DFT results

A surface Hf atom (bonded to 6 O and H; 1.6 Å below the adsorbate-free surface's top heavy atom; one of 2 alike) beside intact adsorbed SiH4 on hydroxylated monoclinic HfO2(-111), with 2.3 terminal OH and 2.3 bridging OH per nm² (coverage 0.76 per nm²) was studied in PBEsol ΔSCF on r²SCAN+rVV10 geometries (remark: its lab check passed, but had no case like this; less sure for a transition metal in a compound), where its Hf 4f7/2 BE shift from the substrate signal equals 0.05 eV.